Simulation summary

compound; space group; system; method; remark; result
orthorhombic Zn7PdCa2; C222; -; optB88-vdW; doubtful; DOS near EF (about ±0.4 eV) 0.403 states/eV per atom
In5GaTeSe5; -; neutral In vacancy (site 3 of 5) in a sheet, 36-atom cell; DFT (LDA); doubtful; WF 5.65 eV
orthorhombic In3Rh3Nb3Li2Na; Imm2; -; DFT-PBEsol; doubtful; "orientationally averaged electronic relative permittivity εr,∞ 27.81; static refractive index n(0) averaged over directions 5.273"
δ′-niobium nitride; -; F_N center, 1 in every 18 substituted; DFT (LDA); doubtful: it includes the strain energy of another functional's geometry; energy of substitution 2.34 eV